r2SCAN+rVV10 gives the ligand transfer O* + Htfac → O-H* + tfac* (tfac = trifluoroacetylacetonate), which hands tfac to a top Hf atom (originally bonded to 5 O) on clean amorphous HfO2 surface (surface unit cell of 1.19 nm²) (remark: not checked against measurements; one patch of a glass that a learned potential made) an adsorption energy of the reactant in the initial state, negative when bound of -1.78 eV and a ΔE from the separated reactants to the product of -3.22 eV.